Computed values

DD-PBE0 on HSE06 geometries run on MgO (magnesium oxide), N-Na pair (N_O–Na_Mg), charge 0, spin 1, about C2v symmetry, nucleus: Mg with 5 O at 1.99 to 2.09 Å and 1 N at 2.19 Å, 2.19 Å from the atom with the most spin (remark: the isotropic part lacks core polarization) finished: isotropic hyperfine constant a(²⁵Mg) = 0.41 MHz, b(²⁵Mg) = (A∥ − a)/2 = -0.98 MHz